First-principles data

Task: estimate the LDA result for the Si_C defect in a sheet of C (biaxially strained in plane by +3.2%, doped at 1 in 32).
Answer: VBM depth below vacuum 4.72 eV

Task: estimate the PBE+D3 result for the V_Ga× defect in InGaMgO4 (space group No. 160) (28 atoms/cell).
Answer: total spin magnetic moment of the cell 3 μB and largest atomic spin magnetic moment 0.691 μB

Q: What does r²SCAN+D3(BJ) give for a sheet of MoW3S8 (space group R3m) (1 layer) (remark: doubtful)?
A: The reciprocal of the direction-averaged inverse hole effective mass is 0.430 mₑ.

Q: What does PBEsol give for MnSb (space group No. 194)?
A: The mean Fermi speed is 3.071 10⁵ m/s, the electron spin polarization in an energy window around EF is -25.64 % and the largest atomic spin magnetic moment is 2.884 μB.
In experiments on it, the ordered moment is 3.3 μB (powder, for Mn, 293 K, form factor extrapolated to H = 0, neutron diffraction).

Q: What does PW91 give for the V_F× defect (next to 3 H) in KH3F4 (space group No. 167) (32-atom supercell, elemental reference states) (remark: doubtful: it includes the strain energy of another functional's geometry)?
A: The energy of formation is 6.64 eV.

Q: What does PBEsol give for a slab cut parallel to the (0001) plane of Zn (thickness ~7 Å, Ag replacing the outermost Zn atoms)?
A: The computed bandgap is 0.00 eV.

Task: estimate the PET-OMat-S (machine-learned potential) result for the In_Si defect (site 5 of 5) in ordered Si0.5Ge0.5 (space group No. 1) (1 of 15 replaced).
Answer: substitution energy 0.77 eV

Task: estimate the PBEsol result for the Si_Pt× defect in PtNi3Si4 (space group No. 146) (32-atom supercell, elemental reference states).
Answer: energy of formation 2.67 eV

Q: What does PBEsol give for the V_Si× defect in β-Si3N4 (28 atoms/cell) (remark: doubtful: the moment doesn't fit the electron count, so bands are partly filled on this k-mesh)?
A: The total spin magnetic moment of the cell is 3.467 μB and the largest atomic spin magnetic moment is 0.618 μB.

Task: estimate the PBE+D3(BJ) result for a 2D sheet of In2AlGaSe4.
Answer: computed bandgap 1.79 eV

Q: What does PBEsol give for a 2D sheet of HfS2?
A: The VBM depth below vacuum is 6.29 eV.

Q: What does LDA give for HfNbZr4Ti2Si8 (space group No. 6)?
A: The density of states within about 0.4 eV of the Fermi energy is 0.384 states/eV per atom.

Task: estimate the RPBE result for the (001) surface of ordered Sn0.5Ge0.5O2 (space group No. 14) (thickness t = 9.8 Å).
Answer: VBM depth below vacuum 7.23 eV

Q: What does r²SCAN give for α-Ta2C (space group P-3m1)?
A: The density of states within about 0.2 eV of the Fermi energy is 0.225 states/eV per atom and the mean Fermi speed is 5.044 10⁵ m/s.

Q: What does PBE give for the (110) surface of CsCl-type ScRu (thickness t = 11.2 Å)?
A: The vacuum work function is 4.05 eV.

Task: estimate the MACE-MPA-0 (machine-learned potential) result for HfScGaAl (space group No. 74) (remark: doubtful: the cell and its end members may not have kept one structure).
Answer: E_mix (ref. Sc2GaAl and Hf2GaAl, both Cmmm) 24.09 meV atom⁻¹

Q: What does PBE give for ScInAlN3 (space group No. 156)?
A: The unit cell dimension a is 3.147 Å and the cell parameter along the c axis is 7.675 Å.

Task: estimate the TPSS result for Y3BiO4SeS (space group Amm2) (remark: doubtful: it includes the strain energy of another functional's geometry).
Answer: formation enthalpy -2.65 eV atom⁻¹

Task: estimate the PBEsol result for the (10-10) surface of hcp Cu (thickness t = 10.9 Å).
Answer: vacuum work function 4.79 eV
Experiment gives Cu (Fm-3m) a work function of 4.46 eV (mean of literature values, contact potential).

Q: What does PBE give for the (110) surface of c-BN (thickness t = 5.1 Å) (remark: doubtful: it includes the strain energy of another functional's geometry)?
A: The γ_surf is 2.71 J m⁻².

Q: What does rVV10 give for SnWS2TeSe (space group No. 156)?
A: The mean atomic volume is 23.6 A^3/atom.

Task: estimate the r²SCAN result for La3TeS2 (space group No. 139).
Answer: elastic modulus C33 176.9 GPa, elastic modulus C44 18.94 GPa, maximum zone-centre vibrational frequency of the computational cell 245.0 cm-1, VRH Poisson's ratio 0.290, polycrystalline longitudinal sound velocity 4.475 km/s and polycrystalline transverse sound velocity 2.433 km/s

Task: estimate the PET-MAD-S 1.6 (machine-learned potential) result for W3Ge2Si4 (space group No. 12).
Answer: lowest zone-center optical phonon frequency (negative if imaginary) 134.4 cm-1

Q: What does r²SCAN+D3(BJ) give for NbSnS4 (space group No. 10)?
A: The density of states within about 0.2 eV of the Fermi energy is 0.434 states/eV per atom.